First-principles data

According to MACE-MPA-0 (machine-learned potential), LaAuCu₂ (#160) (remark: without LO-TO splitting) has a maximum zone-center phonon frequency (no LO-TO splitting) of 176 cm⁻¹.

According to r2SCAN meta-GGA, Sc₂CuGa₂ (#127) has a lattice parameter a of 6.482 Å, a lattice constant c of 4.223 Å, a theoretical density of 5.482 g/cm^3, a mean nearest-neighbour distance of 2.608 Å and a shortest interatomic contact of 2.509 Å.

According to DFT (PBEsol), an As_O center in spinel ZnGa₂O₄ (#227) (site fraction 1/16) has a substitutional energy of 6.80 eV.

At the HSE06 hybrid DFT level, LaAg₂Si₂ (#139) shows a calculated E_gap of 0.00 eV.

At the HSE06 hybrid DFT level, a Bi_Te center (site 2 of 2) in Ag₂ZnSnSTe₃ (#8) (site fraction 1/12) (remark: doubtful: it includes the strain energy of another functional's geometry) shows a substitutional energy of 1.45 eV.

According to r2SCAN+D3(BJ), Ag₂GeS₂Se (#36) has an E_f of -0.30 eV atom⁻¹.

According to r2SCAN meta-GGA, a (010)-oriented film of IrRhAl₄ (approximately 7 Å thick, indexed in the ordered unit cell, with Pt on the outermost Al sites) has a vacuum work function of 5.19 eV.

According to r2SCAN meta-GGA, a Hᵢ⁰ center in ScInGaN₃ (#12) (24-atom supercell) has a greatest distance moved by any host atom of 0.237 Å.

According to r2SCAN meta-GGA, Sn substituting for V in CoVO4 (C2/m) (1 in 6) has a total spin moment ms of the cell of 3 μ_B and a maximum site-projected spin moment of 1.742 μ_B.

At the r2SCAN-L level, Sc₃Pt₇Si₄ (#2) shows an electronic density of states near the Fermi level (within about 0.4 eV) of 0.452 states/eV per atom.

According to HSE06 hybrid DFT, an As_Al⁰ center in ordered Ga₀.₈Al₀.₂P₀.₄As₀.₆ (#44) (50-atom supercell) has a mean outward NN displacement Δr around the defect of 0.131 Å and a greatest distance moved by any host atom of 0.219 Å.

At the HSE06 hybrid DFT level, VFe₂Pt₃ (#123) (remark: doubtful: it includes the strain energy of another functional's geometry) shows an E_f of -0.57 eV atom⁻¹.

According to MS2, a Re_Fe center in Be₄FeSi (#216) (site fraction 1/8) (remark: doubtful: it includes the strain energy of another functional's geometry) has a substitutional energy of 0.47 eV.

At the DFT (PBEsol) level, the (110) facet of AgZnGa (#107) (film thickness 12.2 Å) shows a γ_surf of 0.59 J/m2.

According to HSE06 hybrid DFT, Ag2Ga4As2Se3S (C2) (remark: doubtful: it includes the strain energy of another functional's geometry) has a mixing energy relative to AgGa₂AsSe₂ and AgGa₂AsS₂ in the I4̄m2 structure of 0.059 meV per atom.

At the rev-vdW-DF2 level, the (112̄0) facet of Hf₄C₂AsSe (#187) (film thickness 8.5 Å) shows a vacuum work function of 3.95 eV.

At the DFT-LDA level, CrPS4 (C2/m) shows a net magnetic moment μ of 0.50 Bohr magnetons per atom.

According to DFT-LDA, ordered Na₂AlScTe₁.₅Se₂.₅ (#8) has an electron band mass of 0.35 m_0.

According to rev-vdW-DF2, MgCdPt4Ga2 (Cmmm) has a V/N of 15.6 Å3/atom.

According to HISS, RhAuCu₁₄ (#38) has an electronic density of states near the Fermi level (within about 0.4 eV) of 0.240 states/eV per atom.

At the DD-r2SCANH level, ordered Rb₀.₅K₁.₅AuP (#6) shows a calculated widest DOS gap near the Fermi level EF of 1.964 eV and a calculated HOMO-LUMO energy gap ΔEHL of 1.964 eV.

According to r2SCAN+D3(BJ), Mn substituting for Cu in CuAsSe2 (Pnma) (12.5% Mn) has a lattice parameter a of 6.154 Å, a b of 3.912 Å, a lattice constant c of 14.73 Å, a doped-site bond distance d_avg, averaged over the 4 nearest neighbours of 2.493 Å and a relative change in volume per atom of 2.410 %.

According to mBEEF, a neutral In vacancy in Sc2InS4 (I41/amd) (28-atom cell, from the pure elements) (remark: doubtful: it includes the strain energy of another functional's geometry) has a defect formation enthalpy ΔHf of -1.09 eV.

According to r2SCAN meta-GGA, Sc₆O₅ (#12) has a lattice parameter a of 5.472 Å, a b of 9.446 Å and a lattice constant c of 5.460 Å.